Computed values

rhombohedral Mo2O3 (R-3c), temperature: 300 by r2SCAN+U → share of the heat-carrying phonons' scattering that is by four-phonon collisions at 300 K by the Boltzmann equation in r2SCAN+U 2.3 %, free path beyond which half of the heat is carried at 300 K by the Boltzmann equation in r2SCAN+U 103.7 nm
Na2VO3 (Cmc21), temperature: 300 by r2SCAN+U → share of the heat-carrying phonons' scattering that is by four-phonon collisions at 300 K by the Boltzmann equation in r2SCAN+U 17.4 %, free path beyond which half of the heat is carried at 300 K by the Boltzmann equation in r2SCAN+U 5.3 nm
BeCoCr4O8 (F-43m), temperature: 300 by r2SCAN+U → share of the heat-carrying phonons' scattering that is by four-phonon collisions at 300 K by the Boltzmann equation in r2SCAN+U 4.0 %, free path beyond which half of the heat is carried at 300 K by the Boltzmann equation in r2SCAN+U 78.0 nm
monoclinic Zn2FeF6 (C2/m), temperature: 300 by r2SCAN+U → share of the heat-carrying phonons' scattering that is by four-phonon collisions at 300 K by the Boltzmann equation in r2SCAN+U 12.5 %, free path beyond which half of the heat is carried at 300 K by the Boltzmann equation in r2SCAN+U 13.8 nm
trigonal Mg4VO5 (P-3m1), temperature: 300 by r2SCAN+U → share of the heat-carrying phonons' scattering that is by four-phonon collisions at 300 K by the Boltzmann equation in r2SCAN+U 9.9 %, free path beyond which half of the heat is carried at 300 K by the Boltzmann equation in r2SCAN+U 27.5 nm, rise in the lattice thermal conductivity in r2SCAN+U at 300 K with one isotope of each element 10.5 %
tetragonal PbNi2V2O8 (I41cd), temperature: 300 by r2SCAN+U → share of the heat-carrying phonons' scattering that is by four-phonon collisions at 300 K by the Boltzmann equation in r2SCAN+U 7.7 %, free path beyond which half of the heat is carried at 300 K by the Boltzmann equation in r2SCAN+U 44.2 nm
monoclinic W3O8 (P21), temperature: 300 by r2SCAN+U → share of the heat-carrying phonons' scattering that is by four-phonon collisions at 300 K by the Boltzmann equation in r2SCAN+U 33.5 %, free path beyond which half of the heat is carried at 300 K by the Boltzmann equation in r2SCAN+U 1.9 nm
spinel MnIn2O4, temperature: 300, grain: 50 by r2SCAN+U → share of the heat-carrying phonons' scattering that is by four-phonon collisions at 300 K by the Boltzmann equation in r2SCAN+U 4.8 %, free path beyond which half of the heat is carried at 300 K by the Boltzmann equation in r2SCAN+U 211.8 nm, share of the lattice thermal conductivity in r2SCAN+U at 300 K that is left in grains of 50 nm 29 %
β-CrPO4, temperature: 300, grain: 20 by r2SCAN+U → share of the heat-carrying phonons' scattering that is by four-phonon collisions at 300 K by the Boltzmann equation in r2SCAN+U 2.8 %, free path beyond which half of the heat is carried at 300 K by the Boltzmann equation in r2SCAN+U 75.0 nm
tetragonal ZnNi2O4 (I41/a), temperature: 300 by r2SCAN+U → share of the heat-carrying phonons' scattering that is by four-phonon collisions at 300 K by the Boltzmann equation in r2SCAN+U 2.8 %, free path beyond which half of the heat is carried at 300 K by the Boltzmann equation in r2SCAN+U 101.7 nm
orthorhombic Cu2Ta4O11 (C2221) by r2SCAN+U → share of the heat-carrying phonons' scattering that is by four-phonon collisions at 300 K by the Boltzmann equation in r2SCAN+U 18.0 %
hexagonal Mg2NiO3 (P63/mmc), temperature: 300 by r2SCAN+U → share of the heat-carrying phonons' scattering that is by four-phonon collisions at 300 K by the Boltzmann equation in r2SCAN+U 6.9 %, free path beyond which half of the heat is carried at 300 K by the Boltzmann equation in r2SCAN+U 14.9 nm